r2SCAN+SOC gives Sc₄C₂SbTe (space group P6̄m2, no. 187) a density of states within about 0.2 eV of the Fermi energy of 0.282 states/eV per atom.
DFT-PBEsol predicts that a (100) slab of MoFePtNi (roughly 7 Å in thickness, outermost Fe sites occupied by Mn) has a density of states within about 0.2 eV of the Fermi energy of 0.974 states/eV per atom, a spin polarization P close to the Fermi level of -12.23 % and a highest spin moment of any atom of 3.738 μB.